DFT results

* a-Si3N4 with 4.3 NH2/nm² and 4.3 NH/nm², etch step (*N)Si(OH)3 + H2O(g) → *NH + Si(OH)4(g) (H2O breaking the last Si-N back bond; once the site has reacted with 2 H2O), at the Si that starts bonded to O at 1.63, O at 1.64, O at 1.64 and N at 1.71 Å, whose 1.71 Å bond breaks, 1.16 nm² cell: r2SCAN+rVV10 (remark: its edge-sharing tetrahedra may be unusually reactive; one patch of a glass that a learned potential made; one site of one small amorphous model; the surface is metastable, as it has a lower form) ZPVE term in ΔEr (sep. reactants → sep. products) 0.01 eV
* H-terminated Ge(001)-(2×1), reaction GeCl4(g) + H* → GeCl3* + HCl(g) (exchange with a surface group; the two bonds swap partners) at a surface Ge atom, 2.56 nm² cell: r2SCAN+rVV10 change in the reaction energy on including ZPE, for separated reactants going to separated products -0.04 eV
* α-cristobalite SiO2(101) with 4.9 single silanols per nm², reaction O-SiHCl2* + OH → O-SiCl2* + H2O (hydrogen abstraction by a radical; following O-H* + SiHCl3 → O-SiHCl2* + HCl; the grafted Si is bonded to one O of the surface), 1.63 nm² cell: r2SCAN+rVV10 reaction zero-point energy change ΔZPE (infinitely separated reactants to infinitely separated products) 0.09 eV
* Cl/Si(100)-(2×1) with Cl-Si-Si-Cl dimers, etch step ClF(g) → Cl (on the site's neighbour Si and a further Si) + F (on the site's own Si), with the surface's Si-Si parted, and Si-Cl formed (the first reaction of ClF near the Si-Si dimer bond of (*Si)2(*SiCl)SiCl), 1.18 nm² cell: r2SCAN+rVV10 (remark: a ligand bridges two atoms, which the equation doesn't show) zero-point term in the energy of reaction, referenced to the separated reactants 0.04 eV